Simulation summary

amorphous InGaZnO4 quenched at 3 K/ps, O atom (neighbours Zn at 1.90 Å (which has 3 O), In at 2.19 Å (5 O), Zn at 2.22 Å (5 O), In at 2.25 Å (6 O); 3.28 Å from the defect) at an O vacancy (charge +1; the missing O was bonded to 2 In, 1 Ga and 1 Zn; nearest metals Zn at 1.8 Å, In at 2.0 Å, Ga at 2.1 Å, In at 3.1 Å and Ga at 3.6 Å) by r²SCAN (remark: a learned potential made the glass; it may ionize in a larger cell; this form is never the stable one in HSE06) → l = 0 component of the spin population in the atom's PAW augmentation sphere 0.004 electrons, p contribution to the atom's net spin in its projector augmented-wave (PAW) sphere 0.037 electrons
amorphous gallium zinc oxide with an atomic Ga:Zn ratio of 1:1, Zn atom (neighbours O at 1.89, 1.90, 1.95 and 2.34 Å; nearest metal Zn at 3.05 Å; 4.89 Å from the defect) at an O vacancy (charge +1; the missing O was bonded to 2 Ga and 2 Zn; nearest metals Zn at 1.9 Å, Ga at 2.0 Å, Ga at 2.5 Å, Zn at 2.6 Å and Zn at 3.1 Å) by HSE06 on r2SCAN geometries (remark: a learned potential made the glass; this form is never the stable one in HSE06) → l = 0 component of the spin population in the atom's PAW augmentation sphere 0.003 electrons, p contribution to the atom's net spin in its projector augmented-wave (PAW) sphere 0.002 electrons, d-projected spin population within the atomic PAW sphere 0.001 electrons
amorphous gallium zinc oxide with an atomic Ga:Zn ratio of 5:1, Ga atom (neighbours O at 1.83, 1.85 and 1.95 Å; nearest metal Ga at 3.02 Å; 1.55 Å from the defect) with the most spin in its sphere at an O vacancy (charge +1; the missing O was bonded to 3 Ga and 1 Zn; nearest metals Ga at 1.6 Å, Zn at 2.2 Å, Ga at 2.5 Å, Ga at 2.5 Å and Ga at 3.2 Å) by LAK on r2SCAN geometries (remark: a learned potential made the glass; this form is never the stable one in HSE06) → l = 0 component of the spin population in the atom's PAW augmentation sphere 0.176 electrons, p contribution to the atom's net spin in its projector augmented-wave (PAW) sphere 0.123 electrons, d-projected spin population within the atomic PAW sphere -0.001 electrons
amorphous Ga2O3, Ga atom (neighbours O at 1.90, 1.92, 1.93, 2.05 and 2.12 Å; nearest metal Ga at 2.90 Å; 3.71 Å from the defect) at an O vacancy (charge +1; the missing O was bonded to 3 Ga; nearest metals Ga at 1.7 Å, Ga at 2.0 Å, Ga at 2.3 Å, Ga at 3.3 Å and Ga at 3.3 Å) by r²SCAN (remark: a learned potential made the glass; this form is never the stable one in HSE06) → l = 0 component of the spin population in the atom's PAW augmentation sphere 0.004 electrons, p contribution to the atom's net spin in its projector augmented-wave (PAW) sphere 0.002 electrons, d-projected spin population within the atomic PAW sphere 0.000 electrons
amorphous mixed oxide of indium, gallium and zinc in the atomic proportions 1:3:6, O atom (neighbours Ga at 1.84 Å (which has 4 O), Zn at 1.88 Å (3 O), Zn at 1.97 Å (5 O); 2.45 Å from the defect) at interstitial H (charge 0; as H on metal; nearest metals Zn at 1.7 Å, Zn at 1.7 Å, Ga at 2.8 Å, Zn at 2.8 Å and Zn at 3.1 Å) by LAK on r2SCAN geometries (remark: a learned potential made the glass; the structure isn't a minimum in HSE06; this form is never the stable one in HSE06) → l = 0 component of the spin population in the atom's PAW augmentation sphere 0.003 electrons, p contribution to the atom's net spin in its projector augmented-wave (PAW) sphere 0.108 electrons
amorphous mixed oxide of indium, gallium and zinc in the atomic proportions 1:2:1, O atom (neighbours Ga at 1.81 Å (which has 3 O), Ga at 1.84 Å (4 O); 2.44 Å from the defect) at interstitial H (charge 0; as H on metal; nearest metals Ga at 1.7 Å, Ga at 2.7 Å, In at 2.9 Å, Ga at 3.0 Å and Ga at 3.1 Å) by r²SCAN (remark: a learned potential made the glass; this form is never the stable one in HSE06) → l = 0 component of the spin population in the atom's PAW augmentation sphere 0.003 electrons, p contribution to the atom's net spin in its projector augmented-wave (PAW) sphere 0.215 electrons
amorphous In-Ga-Zn oxide (In:Ga:Zn = 2:3:1), O atom (neighbours Ga at 1.83 Å (which has 3 O), Ga at 1.90 Å (4 O), In at 2.48 Å (6 O); 3.06 Å from the defect) at an O vacancy holding one H (charge 0; as H on metal; the missing O was bonded to 1 In and 2 Ga; nearest metals Ga at 1.8 Å, Ga at 1.9 Å, In at 2.2 Å, Ga at 3.5 Å and Ga at 3.8 Å) by HSE06 on r2SCAN geometries (remark: a learned potential made the glass; this form is never the stable one in HSE06) → l = 0 component of the spin population in the atom's PAW augmentation sphere 0.004 electrons, p contribution to the atom's net spin in its projector augmented-wave (PAW) sphere 0.073 electrons
amorphous Ga-Zn oxide (Ga:Zn = 1:2), H atom (neighbours Zn at 1.74 Å (which has 4 O), Zn at 1.83 Å (4 O), Zn at 1.87 Å (4 O); nearest O at 2.28 and 2.35 Å) at interstitial H (charge 0; as H on metal; nearest metals Zn at 1.7 Å, Zn at 1.8 Å, Zn at 1.9 Å, Zn at 2.8 Å and Zn at 3.5 Å) by r²SCAN (remark: a learned potential made the glass; the structure isn't a minimum in HSE06; this form is never the stable one in HSE06) → l = 0 component of the spin population in the atom's PAW augmentation sphere 0.148 electrons
amorphous mixed oxide of indium, gallium and zinc in the atomic proportions 5:1:6, In atom (neighbours O at 2.05, 2.07, 2.14 and 2.53 Å; nearest metal Ga at 2.83 Å; 1.96 Å from the defect) with the most spin in its sphere at an O vacancy (charge +1; the missing O was bonded to 2 In and 1 Ga; nearest metals Ga at 1.6 Å, In at 2.0 Å, Zn at 3.2 Å, Zn at 3.3 Å and In at 3.3 Å) by r²SCAN (remark: a learned potential made the glass; this form is never the stable one in HSE06) → l = 0 component of the spin population in the atom's PAW augmentation sphere 0.047 electrons, p contribution to the atom's net spin in its projector augmented-wave (PAW) sphere 0.079 electrons, d-projected spin population within the atomic PAW sphere 0.011 electrons
amorphous indium zinc oxide with an atomic In:Zn ratio of 1:5, Zn atom (neighbours O at 1.95, 2.02, 2.02 and 2.11 Å; H at 1.69 Å; nearest metal Zn at 2.95 Å; 1.69 Å from the defect) at interstitial H (charge 0; as H on metal; nearest metals Zn at 1.7 Å, Zn at 1.7 Å, Zn at 2.4 Å, Zn at 2.7 Å and Zn at 2.8 Å) by LAK on r2SCAN geometries (remark: a learned potential made the glass; this form is never the stable one in HSE06) → l = 0 component of the spin population in the atom's PAW augmentation sphere -0.009 electrons, p contribution to the atom's net spin in its projector augmented-wave (PAW) sphere -0.007 electrons, d-projected spin population within the atomic PAW sphere 0.105 electrons
amorphous indium gallium oxide with an atomic In:Ga ratio of 1:5, O atom (neighbours Ga at 1.84 Å (which has 4 O), Ga at 1.86 Å (4 O), In at 2.13 Å (5 O); 5.37 Å from the defect) at an O vacancy holding one H (charge 0; as H on metal; the missing O was bonded to 3 Ga; nearest metals Ga at 1.7 Å, Ga at 1.8 Å, Ga at 2.2 Å, Ga at 3.4 Å and Ga at 3.5 Å) by HSE06 on r2SCAN geometries (remark: a learned potential made the glass; it may ionize in a larger cell; this form is never the stable one in HSE06) → l = 0 component of the spin population in the atom's PAW augmentation sphere 0.014 electrons, p contribution to the atom's net spin in its projector augmented-wave (PAW) sphere 0.044 electrons
amorphous mixed oxide of indium, gallium and zinc in the atomic proportions 2:1:2, O atom (neighbours Zn at 1.98 Å (which has 4 O), In at 2.12 Å (6 O), In at 2.14 Å (3 O); 3.44 Å from the defect) at an O vacancy holding one H (charge 0; as H on metal; the missing O was bonded to 2 In and 1 Ga; nearest metals Ga at 1.6 Å, In at 1.8 Å, In at 3.2 Å, Ga at 3.2 Å and Zn at 3.5 Å) by r²SCAN (remark: a learned potential made the glass; this form is never the stable one in HSE06) → l = 0 component of the spin population in the atom's PAW augmentation sphere 0.004 electrons, p contribution to the atom's net spin in its projector augmented-wave (PAW) sphere 0.075 electrons
amorphous mixed oxide of indium, gallium and zinc in the atomic proportions 5:1:3, In atom (neighbours O at 2.10, 2.13, 2.16, 2.17 and 2.37 Å; nearest metal Zn at 3.14 Å; 4.16 Å from the defect) at an O vacancy (charge +1; the missing O was bonded to 3 In and 1 Zn; nearest metals Zn at 1.8 Å, In at 2.1 Å, In at 2.2 Å, In at 2.8 Å and Zn at 3.0 Å) by HSE06 on r2SCAN geometries (remark: a learned potential made the glass; it may ionize in a larger cell; this form is never the stable one in HSE06) → l = 0 component of the spin population in the atom's PAW augmentation sphere 0.006 electrons, p contribution to the atom's net spin in its projector augmented-wave (PAW) sphere 0.002 electrons, d-projected spin population within the atomic PAW sphere 0.000 electrons
amorphous indium zinc oxide with an atomic In:Zn ratio of 1:2, Zn atom (neighbours O at 2.00, 2.02, 2.16, 2.25 and 2.25 Å; H at 1.77 Å; nearest metal Zn at 2.88 Å; 1.77 Å from the defect) at an O vacancy holding two H (charge +1; as two H on metals; the missing O was bonded to 2 In and 2 Zn; nearest metals Zn at 1.9 Å, In at 2.1 Å, In at 2.3 Å, Zn at 3.0 Å and Zn at 3.4 Å) by LAK on r2SCAN geometries (remark: a learned potential made the glass; this form is never the stable one in HSE06) → l = 0 component of the spin population in the atom's PAW augmentation sphere -0.005 electrons, p contribution to the atom's net spin in its projector augmented-wave (PAW) sphere 0.002 electrons, d-projected spin population within the atomic PAW sphere 0.064 electrons
amorphous mixed oxide of indium, gallium and zinc in the atomic proportions 2:1:3, Zn atom (neighbours O at 1.95, 1.98, 2.01 and 2.06 Å; H at 1.88 Å; nearest metal Zn at 2.87 Å; 1.88 Å from the defect) at interstitial H (charge 0; as H on metal; nearest metals Zn at 1.8 Å, Zn at 1.9 Å, Zn at 2.6 Å, Ga at 2.6 Å and Zn at 3.0 Å) by LAK on r2SCAN geometries (remark: a learned potential made the glass; the structure isn't a minimum in HSE06; this form is never the stable one in HSE06) → l = 0 component of the spin population in the atom's PAW augmentation sphere -0.008 electrons, p contribution to the atom's net spin in its projector augmented-wave (PAW) sphere 0.002 electrons, d-projected spin population within the atomic PAW sphere 0.044 electrons
amorphous indium gallium oxide with an atomic In:Ga ratio of 1:2, O atom (neighbours Ga at 1.80 Å (which has 4 O), Ga at 1.82 Å (3 O); 2.83 Å from the defect) at an O vacancy (charge +1; the missing O was bonded to 2 In and 2 Ga; nearest metals Ga at 1.7 Å, In at 2.0 Å, In at 2.4 Å, Ga at 2.5 Å and Ga at 3.4 Å) by LAK on r2SCAN geometries (remark: a learned potential made the glass; this form is never the stable one in HSE06) → l = 0 component of the spin population in the atom's PAW augmentation sphere 0.003 electrons, p contribution to the atom's net spin in its projector augmented-wave (PAW) sphere 0.077 electrons
amorphous gallium zinc oxide with an atomic Ga:Zn ratio of 2:1, O atom (neighbours Ga at 1.84 Å (which has 5 O), Ga at 1.84 Å (3 O), Zn at 2.00 Å (4 O); 2.93 Å from the defect) at an O vacancy (charge +1; the missing O was bonded to 2 Ga and 1 Zn; nearest metals Ga at 1.4 Å, Ga at 1.8 Å, Zn at 2.6 Å, Ga at 3.5 Å and Zn at 3.6 Å) by HSE06 on r2SCAN geometries (remark: a learned potential made the glass; this form is never the stable one in HSE06) → l = 0 component of the spin population in the atom's PAW augmentation sphere 0.007 electrons, p contribution to the atom's net spin in its projector augmented-wave (PAW) sphere 0.047 electrons
glassy In2O3, In atom (neighbours O at 2.08, 2.08, 2.21 and 2.37 Å; nearest metal In at 3.06 Å; 2.01 Å from the defect) with the most spin in its sphere at an O vacancy (charge +1; the missing O was bonded to 4 In; nearest metals In at 2.0 Å, In at 2.3 Å, In at 2.4 Å, In at 2.8 Å and In at 4.0 Å) by LAK on r2SCAN geometries (remark: a learned potential made the glass; it may ionize in a larger cell; this form is never the stable one in HSE06) → l = 0 component of the spin population in the atom's PAW augmentation sphere 0.118 electrons, p contribution to the atom's net spin in its projector augmented-wave (PAW) sphere 0.076 electrons, d-projected spin population within the atomic PAW sphere -0.001 electrons
amorphous In-Zn oxide (In:Zn = 1:3), O atom (neighbours Zn at 1.91 Å (which has 3 O), Zn at 1.97 Å (4 O), Zn at 1.99 Å (4 O), In at 2.42 Å (6 O); 2.49 Å from the defect) at an O vacancy holding two H (charge +1; as two H on metals; the missing O was bonded to 2 In and 2 Zn; nearest metals Zn at 1.8 Å, Zn at 2.4 Å, In at 2.5 Å, In at 2.6 Å and Zn at 2.7 Å) by HSE06 on r2SCAN geometries (remark: a learned potential made the glass; the structure isn't a minimum in HSE06; this form is never the stable one in HSE06) → l = 0 component of the spin population in the atom's PAW augmentation sphere 0.004 electrons, p contribution to the atom's net spin in its projector augmented-wave (PAW) sphere 0.146 electrons
amorphous In-Ga-Zn oxide (In:Ga:Zn = 4:1:1), In atom (neighbours O at 2.11, 2.14, 2.17, 2.26, 2.28 and 2.61 Å; nearest metal In at 3.22 Å; 4.19 Å from the defect) at an O vacancy (charge +1; the missing O was bonded to 4 In; nearest metals In at 2.2 Å, In at 2.2 Å, In at 2.3 Å, In at 2.7 Å and In at 3.8 Å) by LAK on r2SCAN geometries (remark: a learned potential made the glass; it may ionize in a larger cell; this form is never the stable one in HSE06) → l = 0 component of the spin population in the atom's PAW augmentation sphere 0.006 electrons, p contribution to the atom's net spin in its projector augmented-wave (PAW) sphere 0.000 electrons, d-projected spin population within the atomic PAW sphere 0.001 electrons
amorphous In-Ga-Zn oxide (In:Ga:Zn = 1:1:4), H atom (neighbours Zn at 1.67 Å (which has 3 O), Zn at 1.70 Å (4 O); nearest O at 2.57 and 2.63 Å) at interstitial H (charge 0; as H on metal; nearest metals Zn at 1.7 Å, Zn at 1.7 Å, Zn at 3.3 Å, Ga at 3.4 Å and In at 3.5 Å) by LAK on r2SCAN geometries (remark: a learned potential made the glass; the structure isn't a minimum in HSE06; this form is never the stable one in HSE06) → l = 0 component of the spin population in the atom's PAW augmentation sphere 0.109 electrons
amorphous mixed oxide of indium, gallium and zinc in the atomic proportions 1:1:2, In atom (neighbours O at 2.12, 2.13, 2.15 and 2.28 Å; nearest metal Zn at 3.02 Å; 3.48 Å from the defect) with the most spin in its sphere at an O vacancy holding one H (charge 0; as H on metal; the missing O was bonded to 1 In, 1 Ga and 2 Zn; nearest metals Zn at 1.9 Å, Ga at 2.0 Å, In at 2.1 Å, Zn at 2.3 Å and Zn at 3.4 Å) by r²SCAN (remark: a learned potential made the glass; it may ionize in a larger cell; this form is never the stable one in HSE06) → l = 0 component of the spin population in the atom's PAW augmentation sphere 0.076 electrons, p contribution to the atom's net spin in its projector augmented-wave (PAW) sphere 0.046 electrons, d-projected spin population within the atomic PAW sphere 0.010 electrons
amorphous mixed oxide of indium, gallium and zinc in the atomic proportions 1:4:1, O atom (neighbours Ga at 1.88 Å (which has 4 O), Ga at 1.94 Å (4 O), Ga at 2.15 Å (5 O); 2.92 Å from the defect) at an O vacancy (charge +1; the missing O was bonded to 3 In and 1 Ga; nearest metals Ga at 1.9 Å, In at 2.3 Å, In at 2.6 Å, In at 2.6 Å and Ga at 3.2 Å) by r²SCAN (remark: a learned potential made the glass; this form is never the stable one in HSE06) → l = 0 component of the spin population in the atom's PAW augmentation sphere 0.007 electrons, p contribution to the atom's net spin in its projector augmented-wave (PAW) sphere 0.048 electrons
amorphous gallium zinc oxide with an atomic Ga:Zn ratio of 1:5, Zn atom (neighbours O at 1.94, 1.96 and 1.99 Å; H at 1.75 Å; nearest metal Zn at 2.77 Å; 1.75 Å from the defect) at interstitial H (charge 0; as H on metal; nearest metals Zn at 1.7 Å, Zn at 1.7 Å, Zn at 2.4 Å, Ga at 3.0 Å and Ga at 3.3 Å) by HSE06 on r2SCAN geometries (remark: a learned potential made the glass; this form is never the stable one in HSE06) → l = 0 component of the spin population in the atom's PAW augmentation sphere -0.003 electrons, p contribution to the atom's net spin in its projector augmented-wave (PAW) sphere 0.020 electrons, d-projected spin population within the atomic PAW sphere 0.039 electrons